1. Si vacancy–H complex near the Si3N4/Si(001) interface, 1.2 Å deep in Si, measured from interface 1: r2SCAN (remark: one site in one model; one charge is only metastable; the passivant doesn't stay bonded at the defect; includes a wider rearrangement of the stack; its rebonding leaves an atom further out short of a bond; its depth differs with its charge; the same calculation in HSE06 missed its lab check) +1/-1 trap level above the silicon valence band edge -0.55 eV, 0/-1 trap level above the silicon valence band edge -1.15 eV
2. α-Al2O3 (R-3c, No. 167), Re on the Al site (Re_Al), net magnetization 2 μB (q = 0), 1 μB (q = -1): HSE06 (remark: such values missed their lab check) PL band width W(0 K) for electron capture by the 0 state 0.66 eV, emission FWHM at 0 K for hole capture in charge state -1 0.71 eV
3. tetragonal SrTiO3, Mn on the Ti site (Mn_Ti), charge -1, spin 2, about C1 symmetry, nucleus: O with 1 Ti at 1.93 Å, 1 Mn at 1.94 Å and 4 Sr at 2.71 to 2.79 Å, 1.94 Å from the atom with the most spin: HSE06 (remark: some of the distortion may be the host's own) p-orbital spin population in the atom's PAW sphere -0.002 electrons
4. bare Ir(111), C atom (bonded to 3 H and N; one of 4 alike) of intact adsorbed W(NtBu)2(NMe2)2, coverage 0.63 per nm²: r2SCAN ΔSCF on r2SCAN+rVV10 geometries (remark: its lab check passed, but had no case like this) EB(C 1s) (EF = 0, calibrated to one experimental line) 284.87 eV